Simulation summary

Formula	Space group	Case	Functional	Result
B1 lead monoselenide	-	ε$_{biax}$ = -2.4% in the (001) plane, all other strains zero	DFT (LDA)	energy relative to the unstrained cell 16.79 meV/atom; mean in-plane stress, positive in tension -4.521 GPa
SiGe	P-6m2	+1.2% biaxial strain in the (0001) plane	DFT (LDA)	calculated smallest direct gap 0.465 eV
MoPt2	Immm	-	MS2	calculated band gap 0.00 eV
C15 SrRh$_{2}$	-	-	r²SCAN+SOC	volume 19.0 Å³ per atom